First-principles data

Within r²SCAN, GaIn₂N₃ (Pna2₁) is found to have a magnetization M of 0.00 Bohr magnetons per atom. Cs₄H₂LaS₂ (P-3m1) was studied in r²SCAN, where its magnetization M equals 0.00 Bohr magnetons per atom. GeMgMo₂O₁₂Ta₂ (Cmmm) was studied in r2SCAN+rVV10, where its magnetization M equals 0.00 Bohr magnetons per atom. Within HSE06, Nb₂O₇Sn₂ (Pbcn) is found to have a magnetization M of 0.00 Bohr magnetons per atom.